Simulation summary

formula, space group, case, theory, remark, result
MgO, Fm-3m, "Al on Mg's site next to B on Mg's site, charge +1, Cs symmetry, local vibrational mode: the 3rd highest of 3", r²SCAN, "its lab check passed, but had no case like this", harmonic vibrational frequency shift on substituting ¹⁰B for the defect's ¹¹B 21.6 1/cm; Δω_harm (¹⁶O → ¹⁸O at an O site 1.55 Å from the defect B) -4.6 1/cm
wurtzite gallium nitride, "P6_3mc, no. 186", "Mg–In defect pair (Mg_Ga–In_Ga), charge -1, Cs symmetry, local vibrational mode: the highest of 3, in a phonon gap", r²SCAN, "its lab check passed, but had no case like this", ²⁴Mg → ²⁶Mg isotope shift of the harmonic frequency (defect Mg atom substituted) -5.7 1/cm
cubic gallium arsenide, -, "Si–Ga defect pair (Si_As–Ga_As), charge -1, Cs symmetry, local vibrational mode: the highest of 3", r²SCAN, the structure may be metastable in r2SCAN; a nearby empty level may soften the modes too much, harmonic vibrational frequency shift on substituting ³⁰Si for the defect's ²⁸Si -10.4 1/cm
bixbyite indium oxide, -, "Zn–N defect pair (Zn_In–N_O), charge +4, C1 symmetry, local vibrational mode: the 2nd highest of 4 found about its light atoms, mainly a stretch of O-N", r²SCAN, "its lab check passed, but had no case like this; the defect has a further local mode, which wasn't calculated", harmonic ¹⁴N → ¹⁵N isotope shift for the defect N atom -27.4 1/cm; Δω_harm (¹⁶O → ¹⁸O at an O site 1.25 Å from the defect N) -24.3 1/cm
monoclinic ZrO2, P21/c, "Si on Zr's site next to Si on Zr's site, charge 0, C1 symmetry, local vibrational mode: the highest of 3", r²SCAN, "its lab check passed, but had no case like this", harmonic isotope shift for ²⁸Si → ³⁰Si at both Si atoms of the defect -12.8 1/cm
alpha-alumina, "R-3c, no. 167", "C–C defect pair (C_Al–C_Al), charge -2, Ci symmetry, local vibrational mode: the 5th highest of 5", r²SCAN, "its lab check passed, but had no case like this", ¹²C→¹³C isotope shift of the harmonic frequency with both defect C atoms substituted -10.6 1/cm
baddeleyite-type hafnium oxide, -, "W–Si defect pair (W_Hf–Si_Hf), charge 0, C1 symmetry, local vibrational mode: the highest of 2, mainly a stretch of O-Si", r²SCAN, "its lab check passed, but had no case like this", harmonic vibrational frequency shift on substituting ³⁰Si for the defect's ²⁸Si -5.1 1/cm; Δω_harm (¹⁶O → ¹⁸O at an O site 1.65 Å from the defect Si) -38.6 1/cm
beta-gallium oxide, -, "O–Si defect pair (O_i–Si_Ga), charge +1, at a 4-fold site of Ga and a 3-fold site of O, Cs symmetry, local vibrational mode: the 3rd highest of 5", r²SCAN, "its lab check passed, but had no case like this", harmonic vibrational frequency shift on substituting ³⁰Si for the defect's ²⁸Si -13.0 1/cm
wurtzite AlN, P63mc, "interstitial N next to interstitial N, charge 0, C1 symmetry, local vibrational mode: the 3rd highest of 3", r²SCAN, -, ¹⁴N → ¹⁵N isotope shift of the harmonic frequency with both defect N atoms substituted -19.2 1/cm; harmonic isotopic shift on substituting ¹⁵N for ¹⁴N at a site 1.39 Å from the defect's N -14.0 1/cm
3C-silicon carbide, -, "C–B defect pair (C_Si–B_Si), 3C polytype, charge +1, Cs symmetry, local vibrational mode: the 6th highest of 6, mostly of atoms other than the defect's C and B, in a phonon gap", r²SCAN, "its lab check passed, but had no case like this; the structure may be metastable in r2SCAN", harmonic vibrational frequency shift on substituting ¹⁰B for the defect's ¹¹B 2.5 1/cm
cubic Y2O3, Ia-3, "Al on Y's site next to Hf on Y's site, charge 0, C1 symmetry, local vibrational mode: the 2nd highest of 2 found about its light atoms, mainly a stretch of O-Al", r²SCAN, "its lab check passed, but had no case like this", Δω_harm (¹⁶O → ¹⁸O at an O site 1.81 Å from the defect Al) -18.7 1/cm
wurtzite zinc oxide, -, "Si–Cu defect pair (Si_Zn–Cu_Zn), charge +1, C1 symmetry, local vibrational mode: the 2nd highest of 6", r²SCAN, "its lab check passed, but had no case like this", harmonic vibrational frequency shift on substituting ³⁰Si for the defect's ²⁸Si -12.0 1/cm; Δω_harm (¹⁶O → ¹⁸O at an O site 1.67 Å from the defect Si) -14.9 1/cm
2H-molybdenum disulfide, "P6_3/mmc, no. 194", "C replacing S (C_S), 2H polytype, at the measured lattice, charge -1, C3v symmetry, local vibrational mode: the 2nd highest of 2, mainly a stretch of Mo-C, degenerate", r²SCAN, -, ¹²C→¹³C isotope shift of the harmonic frequency for the defect's C atom -21.2 1/cm
cubic indium phosphide, "F-43m, no. 216", "H–B defect pair (H_i–B_In), charge +1, C3v symmetry, local vibrational mode: the 2nd highest of 10, 2-fold degenerate", r²SCAN, -, harmonic vibrational frequency shift on substituting ¹⁰B for the defect's ¹¹B 25.7 1/cm